Ru3Ta [Pm-3m] was studied in GGA-PBEsol, where its formation enthalpy equals -0.17 eV per atom.

CdMg2O4Zn [P4/mmm] was studied in PBE+D3(BJ), where its formation enthalpy equals -1.92 eV per atom.

Within GGA-PBE, CoNaPd2Si2 [Imm2] is found to have a formation enthalpy of -0.49 eV per atom.

AlRh4SbZr2 [R-3m] was studied in MACE-MPA-0 (machine-learned potential), where its formation enthalpy equals -0.82 eV per atom.

Within GGA-PBEsol, Na2HfMoO6 [R3] is found to have a formation enthalpy of -2.49 eV per atom.

BInP2 [P-4m2] was studied in GGA-PBEsol, where its formation enthalpy equals 0.05 eV per atom.

Within PET-OMAD-S (machine-learned potential), Nb3W2 [Fmmm] is found to have a formation enthalpy of -0.01 eV per atom.

Within rev-vdW-DF2, Ge2Sc2Te5 [P-3m1] is found to have a formation enthalpy of -0.70 eV per atom.

Within LDA, MoWS4 [P-6m2] is found to have a formation enthalpy of -1.08 eV per atom.

Within r²SCAN, N4Zr3 [Fd-3m] (remark: doubtful: it includes the strain energy of another functional's geometry) is found to have a formation enthalpy of -1.82 eV per atom.

Within SevenNet-l3i5 (machine-learned potential), AlGa2O6Sc [R3] is found to have a formation enthalpy of -2.52 eV per atom.

CoMn2Ni2 [I4mm] was studied in AM05 (remark: doubtful: it includes the strain energy of another functional's geometry), where its formation enthalpy equals 0.01 eV per atom.

Se3TeTi4 [P-6m2] was studied in r²SCAN (remark: doubtful: it includes the strain energy of another functional's geometry), where its formation enthalpy equals -1.06 eV per atom.

Within GGA-PBEsol, In4SSe2Te [Fmm2] is found to have a formation enthalpy of -0.36 eV per atom.

O8Pb3Sn5 [P4mm] was studied in LDA (remark: doubtful: it includes the strain energy of another functional's geometry), where its formation enthalpy equals -1.43 eV per atom.

AgFe3 [Pm-3m] was studied in LDA, where its formation enthalpy equals 0.39 eV per atom.